Simulation summary

We ran DFT (r2SCAN) on the (110) Zn8FeGa3O9N3 surface in P1, No. 1 and found that its surface energy is 1.25 J/m2.
We ran DFT (PBEsol) on VW3C4 in P6_3/mmc, No. 194 and found that its formation energy is -0.27 eV/atom.
We ran r2SCAN+rVV10 on ZrP in Fm-3m and found that its magnetic moment is 0.00 μB/atom.
We ran DFT (r2SCAN) on K2CdOsO6 in Fm-3m, No. 225 and found that its volume is 13.9 Å³/atom.